{"formula": "amorphous SiO2 structure of typical density obtained via bond-switching moves", "case": "one Ar atom, saddle-point configuration at one amorphous cell's Si12O12 ring bottleneck, nearest atom 2.53 Å from the center in the gas-free matrix, minimum penetrant–matrix distance Ar–O 2.74 Å", "xc": "r2SCAN+rVV10", "remark": "the glass is a bond-switching model", "Bader charge of Ar [e]": 0.00, "largest displacement of an atom of the glass [Å]": 0.22, "strain energy of the glass [eV]": 0.16}